Simulation summary

acetone adsorbed on α-cristobalite SiO2(101) with 4.9 single silanols per nm², undissociated, 0.61 molecules/nm² by HSE06-D3//r2SCAN+rVV10 (remark: the same calculation in r2SCAN+rVV10 missed its lab check) -> adsorption energy (negative if bound) -0.86 eV
AlHF2* → AlHF* + F* on Ir(111) by r2SCAN+rVV10//rev-vdW-DF2 (remark: the same calculation in rev-vdW-DF2 missed its lab check; the barrier may be too low, as DFT didn't follow the whole path; the barrier may be far too high, as the path may not begin at the reactant's lowest pose) -> energy of the transition state relative to the gas-phase reactant -0.44 eV
aqueous [BiF2(OH)(H2O)2], distorted square pyramidal, singlet by ωB97M-V/SMD//B3LYP-D4 with no outer waters -> lowest Wiberg bond order from Bi to F 0.45, highest Wiberg bond order from Bi to F 0.46, Wiberg bond order from Bi to hydroxide 0.68, lowest Wiberg bond order from Bi to water 0.15, highest Wiberg bond order from Bi to water 0.16
formation of [SiO(C6H4O2)(OH)2]²⁻ from [SiO2(OH)2]²⁻ and C6H6O2 in aqueous solution with release of H2O, ligand, in any protonation state: catecholate by r2SCAN-D4/SMD//B3LYP-D4 with no outer waters (remark: not checked against measurements, and ωB97M-V/SMD's mean absolute error on binding constants is 8.1 log units) -> log10 of the equilibrium constant at 25 °C 9.3
the reaction BHOC(CH3)(CHC(CH3)(O))* → acac* + BH* on Co(0001), acac: acetylacetonate by rev-vdW-DF2 (remark: not checked against measurements) -> reaction energy (each species adsorbed separately) 0.55 eV
bare Mo(110), reaction GaCl3 → GaCl2* + Cl* at a full inhibitor layer of aniline (bound by aniline → C6H6N* + ½ H2; 2.6 per nm²), 1.54 nm² cell, gas at 10 Pa by transition-state theory on r2SCAN+rVV10 (remark: not checked against measurements; from a constrained structure, not a true saddle; the inhibitors move aside, over an unknown barrier; with estimated vibrations) -> Arrhenius activation energy of the reaction from the adsorbed state (250 °C) 0.83 eV, log10 of the prefactor of the reaction from the adsorbed state in s⁻¹ (250 °C) 13.1, log10 of the rate constant of the reaction from the adsorbed state in s⁻¹ (250 °C) 5.1, log10 of the reverse rate constant in s⁻¹ (250 °C) 10.0, log10 of the forward rate per site in s⁻¹, ignoring the reverse reaction (250 °C) 4.2
the gas-phase dissociative ionization e⁻ + InF2Br → InFBr⁺ + F + 2 e⁻ by B2GP-PLYP-D3(BJ)//ωB97X-D3(BJ) (remark: not checked against measurements) -> thermochemical threshold energy at 0 K 12.69 eV
gaseous FeO(OH), name: hydroxooxoiron by ωB97X-D3(BJ) (remark: a ground state's spin is unsure) -> shortest Fe-O distance (center to ligand) 1.636 Å, longest Fe-O distance (center to ligand) 1.805 Å, O-Fe-O angle 171 degrees
threefold-coordinated Ge with two Si and one Ge neighbours and an unpaired dangling bond, near SiO2 on relaxed Si0.75Ge0.25(001), 1.4 Å into the Si0.75Ge0.25 from interface 1, total charge 0, reaction: Ge• + H2 → Ge-H + H by r2SCAN (remark: one path at one site in one model; the released atom ends up bonded, not free; the reactants have a lower arrangement; the same calculation in HSE06 missed its lab check) -> energy of the initial state relative to the neutral dangling bond alone and H2 in the gas 0.26 eV
Hf0.5Zr0.5O2 in the monoclinic P21/c phase with cation-site fractions of 6.25% La and 3.12% Si and a compensating O-site vacancy fraction of 1.56%, zero pressure, one Zr15Hf14La2SiO63 SQS by r2SCAN -> mean static permittivity (at fixed strain) 19.9, lowest principal static permittivity (at fixed strain) 16.6, middle principal static permittivity (at fixed strain) 20.3, highest principal static permittivity (at fixed strain) 22.7
bare Pt(111), reaction [C2H4O]H* + MoO2Cl2 → [C2H4O]MoO2Cl* + HCl at a full inhibitor layer of ethanol (bound by EtOH → C2H5O* + ½ H2; 4.2 per nm²), 1.67 nm² cell by r2SCAN+rVV10 (remark: an unconfirmed saddle; the reference layer relaxed to a lower form) -> reacting H-Cl distance at the transition state 1.43 Å, reacting Mo-O distance at the transition state 2.01 Å, reacting O-H distance at the transition state 1.37 Å, reacting Mo-Cl distance at the transition state 2.93 Å
reaction of the HF2⁻ anion with Hf(OH)3–OHf(OH)3 (model compound for HfO2) that cleaves the Hf–O linkage in water, with 2 extra explicit water molecules and 1 M etchant, route where the new group first attaches to the metal by ωB97M-V/SMD//B3LYP-D4 (remark: this method missed its lab check; the metal has fewer neighbors than in many solids, so may react far more easily than its film; the metal may hold too few waters; ωB97M-V's barriers on metals are below measured ones; forms with a further bridge, which can be much lower, were left out) -> gas-phase electronic part of the Gibbs energy barrier at 25 °C 57.8 kJ/mol, continuum solvation part of the Gibbs energy barrier at 25 °C 1.6 kJ/mol, zero-point part of the Gibbs energy barrier at 25 °C 2.2 kJ/mol, thermal enthalpy part of the Gibbs energy barrier at 25 °C -2.1 kJ/mol, entropic (-TΔS) part of the Gibbs energy barrier at 25 °C 3.7 kJ/mol
aqueous oxidation of the Si-Si bond of SiH(OH)-Si on an edge of a ten-atom cage cut from silicon and capped with H, as on a (100) face (a cluster model of silicon) by peracetic acid, 3 extra explicit H2O, [etchant] = 1 M, multistep oxidation pathway by B3LYP-D4/C-PCM (remark: this method missed its lab check; a lower path may exist) -> Gibbs energy rise at 25 °C (between the two points that set ωB97M-V's barrier) 66.8 kJ/mol
4H-SiC, Si self-interstitial (Si_i), most stable configuration of each charge state by DD-r2SCAN (remark: not checked against measurements) -> relaxation volume (charge +2, Fermi level at the valence band top) 11.4 Å³, relaxation volume (charge +2, Fermi level at the conduction band bottom) 12.4 Å³, slope of the formation energy with tensile biaxial strain in the (001) plane (charge +2, Fermi level at the valence band top) -287 meV/%, slope of the formation energy with tensile strain under uniaxial stress along [100] (charge +2, Fermi level at the valence band top) -114 meV/%
surface reaction CHCHC(C)O(ads) + O(ads) → CCHC(C)O(ads) + OH(ads) on Ru(10-15) by RPBE//rev-vdW-DF2 -> activation barrier from the separately adsorbed reactants 1.30 eV
amorphous Si3N4 with 4.3 NH2 and 4.3 NH per nm², reaction Mo(CO)6 → Mo(CO)5* + CO at a full inhibitor layer of butanoic acid (bound by nPrCOOH + NH2* → C4H7O2* + NH3; 4.3 per nm²), less one molecule per cell,, 1.16 nm² cell, gas at 10 Pa by transition-state theory on r2SCAN+rVV10 (remark: not checked against measurements; an unconfirmed saddle; its edge-sharing tetrahedra may be unusually reactive; one patch of a glass that a learned potential made; the separated products may be too high; the slab has a lower form; with estimated vibrations) -> log10 of the net rate per site in s⁻¹, ignoring competing reactions (150 °C) -13.8, log10 of the net rate per site in s⁻¹, ignoring competing reactions (250 °C) -11.2, log10 of the net rate per site in s⁻¹, ignoring competing reactions (350 °C) -9.4
Si0.5Ge0.5(100)-(2×1), with one H on each dimer atom, etch step H2O2(g) → H2O (near the surface, with no covalent bond to it) + O (on its neighbour Si and the site's own Ge), with the surface's Si-Ge (the named bond) parted (the first reaction of H2O2 near the Ge-Si dimer bond of (*Ge)2(*SiH)GeH), periodic surface cell, 1.22 nm² in area by r2SCAN+rVV10 (remark: not checked against measurements; one random arrangement of the alloy) -> adsorption energy before reaction (negative if bound) -0.26 eV, reaction energy (from the separated reactants to the product) -4.78 eV
vacant O site at the 180° domain wall lying in the (100) plane of the polar o-phase (Pca2₁) of HfO2, unflipped tetragonal distortion, zero polar-layer shift across the wall, q = 0, defect at x = 0.25, y = 0.75, z = 0.25 of the nonpolar parent cell, 3-fold O site, areal density 1/(51 Å²) on the wall by r2SCAN on r2SCAN+rVV10 geometries (remark: not checked against measurements) -> size of its energy difference between the two domains 0.001 eV
gaseous AlMe2(SH)⁻, doublet, anion of: dimethyl(sulfanyl)aluminium by ωB97X-D3(BJ) -> Hirshfeld charge on the Al atom 0.06 e, Hirshfeld charge on each methyl ligand -0.35 e, Hirshfeld charge on the sulfanyl ligand -0.37 e, Hirshfeld spin population on the Al atom 0.74, Hirshfeld spin population on each methyl ligand 0.1, Hirshfeld spin population on the sulfanyl ligand 0.08
gas-phase dissociative electron attachment e⁻ + Ga(MeCp) → Ga + MeCp⁻ by PBE0-D3(BJ)//ωB97X-D3(BJ) (remark: not checked against measurements) -> thermochemical threshold energy at 0 K 1.93 eV
Si, O in an interstitial position neighboring a vacancy (O_i–V_Si), charge +1, spin 1/2, about C2v symmetry, nucleus: Si with 4 Si at 2.35 to 2.37 Å, 3.63 Å from the atom with the most spin, mean of 4 alike by HSE06 -> net spin on the atom (in its Voronoi cell) 0.016 electrons, net s spin on the atom (in its PAW sphere) 0.002 electrons, net p spin on the atom (in its PAW sphere) 0.004 electrons, net d spin on the atom (in its PAW sphere) 0.001 electrons
unsupported (001) nanosheet comprising 8 cationic layers of orthorhombic Pca21-ZrO2, c-axis polarization, per 27 Å² cell: 1 extra F⁻ on the positive side, 1 F in place of O on the negative side by HSE06 on r2SCAN+rVV10 geometries (remark: not checked against measurements; the k-mesh can miss a band edge) -> electron affinity (from the bulk band edge, polarization's positive face) 1.88 eV, electron affinity (from the bulk band edge, polarization's negative face) 2.73 eV
Si-terminated ZrSi2(021) surface with an adsorbed layer of atomic carbon (lattice constants c < a < b), slab area 0.92 × 10⁻¹⁴ cm² per cell by rev-vdW-DF2 (remark: not checked against measurements) -> mean formation energy per adsorbate (1.1 per nm², against CH4(g) and H2(g)) 1.34 eV, mean formation energy per adsorbate (4.4 per nm², against CH4(g) and H2(g)) 1.71 eV
hydrogenated amorphous silicon carbonitride (SiCN:H) with 39% H (modelled as Si36N22C28H54), reaction Si-N + HBr → Si-Br + H-N of one molecule with one Si-N bond, at one 1.76 Å bond picked as typical, with the attacked Si bonded to 1 H, 1 N and 2 C, and the leaving N to 3 Si at angles of 106° and 117° to the bond, in the product by r2SCAN+rVV10 (remark: the glass is a bond-switching model) -> Bader charge of the attacked Si 2.67 e, Bader charge of the leaving N -1.96 e, Bader charge of the molecule's Br -0.70 e, Bader charge of the transferred H 0.42 e
an O vacancy holding one H in amorphous InGaZnO4 of low density (5.53 g/cm³), charge -1, with H bonded to Zn at 1.63 Å, In at 1.89 Å, and 2.70 Å from the nearest O by r2SCAN (remark: a learned potential made the glass; this method's wavenumbers just missed their lab check) -> highest harmonic wavenumber of H 1726 cm-1, Bader charge of H -0.45 e
interstitial B at the Σ3 (112)[1-10] symmetric tilt grain boundary in CsCl-type RuAl, number of solute atoms per unit GB area = 2.29 nm⁻² by r2SCAN -> shortest B-Ru distance 1.97 Å, shortest B-Al distance 2.08 Å, Bader charge of the B solute -0.86 e, expansion normal to the boundary, relative to the clean one 0.16 Å
rhombohedral MoS2, P on the S site (P_S), at the 3a Wyckoff position with 3 Mo nearest neighbours, average distance 2.40 Å by r2SCAN+rVV10 -> Bader charge of the P atom (defect charge -1) -0.48 e
nitrogen vacancy near the interface of (1-100)-oriented GaN with SiO2, 0.6 Å from interface 2 on the GaN side, at a site with 3 Ga and 1 Si nearest neighbours by HSE06 (remark: one site in one model; a metastable level; the defect moves or rebonds away from this site; includes a wider rearrangement of the stack; not converged with the cell's size; this method missed its lab check) -> transition level above valence band of amorphous SiO2 (+2/+1) 2.29 eV, transition level below conduction band of amorphous SiO2 (+2/+1) 5.18 eV
the reaction Al(CH3CH(CH3)O)(N(CH3)2)* → Al(CH3CH(CH3)O)* + N(CH3)2* on Al-terminated Al3Ti(110) by RPBE//rev-vdW-DF2 (remark: this method puts whole depositions too far uphill) -> reaction energy (each species adsorbed separately) 0.38 eV
single Rh atom on suspended single-layer 1H-NbS2 with one V_S in the top face, at the highest point of the minimum-energy path through the sheet by rev-vdW-DF2 -> deformation energy of the sheet 2.66 eV
indium gallium oxide (amorphous, 3 In per 1 Ga), O atom (of a hydroxyl; neighbours In at 2.21 Å (which has 6 O), In at 2.25 Å (6 O), In at 2.41 Å (7 O); H at 0.973 Å; 0.97 Å from the defect) at interstitial H (charge +1; as a hydroxyl; nearest metals In at 2.7 Å, In at 2.8 Å, In at 2.8 Å, Ga at 3.0 Å and In at 3.2 Å) by LAK on r2SCAN geometries (remark: such values missed their lab check; a learned potential made the glass; includes a lasting rearrangement of the glass) -> quadrupole coupling C_Q of ¹⁷O -6.43 MHz, field-gradient asymmetry η 0.15
clean TaC(100), surface Ta atom (bonded to 6 C; 2.3 Å below the surface's top heavy atom; one of 13 alike) by RPBE ΔSCF on r2SCAN+rVV10 geometries (remark: its lab check passed, but had no case like this) -> core-level Ta 4f7/2 binding-energy shift (relative to the substrate's own line) -0.14 eV